Calculated properties

Q: What does rev-vdW-DF2//r2SCAN+rVV10 give for adsorbed C2H4 on a dried amorphous SiO2 surface having strained, exposed Si atoms and 1.4 free OH groups per nm² (coverage 0.69 per nm², reacted: 1 of its C on 1 Si, 1 of its C on 1 O, inserted into a surface bond, and in the surface 1 Si-O bond opened) (remark: the same calculation in r2SCAN+rVV10 missed its lab check; one small patch, and a learned potential made the glass; the surface is metastable, as it has a lower form; other products may be lower)?
A: The ΔE_ads, reactive, from the gas phase (exothermic < 0) is -1.54 eV.

Task: estimate the HSE06 on r2SCAN geometries result for an O atom (bonded to 2 In and 1 Zn at 2.01 to 2.05 Å) in melt-quenched amorphous InGaZnO4 (quench rate 270 K/ps) (quenched, defect-free, sample ID 5) (remark: such values missed their lab check; a learned potential made the glass; the sign means little, as η is near 1).
Answer: ¹⁷O QCC (C_Q) -4.35 MHz

Task: estimate the LAK on r2SCAN geometries result for an In atom (neighbours O at 2.05, 2.09, 2.17, 2.22 and 2.23 Å; nearest metal Ga at 3.08 Å; 4.29 Å from the defect) at an O vacancy (charge +1; the missing O was bonded to 2 Ga and 1 Zn; nearest metals Ga at 1.8 Å, Ga at 1.8 Å, Zn at 2.7 Å, Ga at 3.5 Å and Zn at 3.5 Å) in amorphous mixed oxide of indium, gallium and zinc in the atomic proportions 2:3:1 (remark: not checked against measurements; a learned potential made the glass; the isotropic part lacks core polarization; this form is never the stable one in HSE06).
Answer: ¹¹⁵In isotropic hyperfine coupling constant -38.8 MHz, principal ¹¹⁵In hyperfine coupling constant of least magnitude -37.8 MHz, principal ¹¹⁵In hyperfine coupling constant of intermediate magnitude -38.4 MHz and principal value of A(¹¹⁵In) with the largest magnitude -40.0 MHz

Task: estimate the HSE06 on r2SCAN+rVV10 geometries result for the 180° DW on (010) in o-ZrO2 (Pca21) (with the tetragonal pattern reversed and the polar layers in register, which is locally Pbca, strained across the polar axis by +3% along a and 0% along b) (remark: not checked against measurements).
Answer: calculated bandgap (of a single domain, on the supercell's k-mesh) 5.49 eV, calculated bandgap (with the walls, on the supercell's k-mesh) 5.39 eV, valence-band offset relative to a single domain 0.00 eV and Ec − Ec(single domain) -0.10 eV

Q: What does RPBE//r2SCAN+rVV10 give for the reaction phenol → OPh* + H* (by O-H scission) on bare ruthenium(0001) (cell footprint 1.01 nm²) (remark: not checked against measurements)?
A: The reaction energy with the products still adsorbed and the surface annealed, referenced to the separated reactants is -1.17 eV.

Task: estimate the PBE0-D3(BJ)//ωB97X-D3(BJ) result for the gas-phase dissociative electron attachment e⁻ + GeH3(iPr) → GeH3⁻ + iPr (remark: not checked against measurements).
Answer: minimum energy thermochemically required for the reaction at 0 K 1.32 eV

Q: What does DLPNO-CCSD(T)/CBS//B3LYP-D4 plus ωB97M-V/SMD solvation give for the formation of AsH3 and InFCl2(H2O) from HF and InCl2(AsH2)(H2O) in aqueous solution (undissociated species, c = 1 mol/L, pure H2O as implicit solvent only) (remark: checked against only a few measurements; the continuum hydrates HF too weakly)?
A: The reaction Gibbs energy ΔrG at 25 °C is 16.5 kJ mol⁻¹.

Task: estimate the r²SCAN result for the Σ37 (610)[001] symmetric tilt grain boundary in fcc Rh.
Answer: nearest-neighbor Rh-Rh distance (shortest) 2.30 Å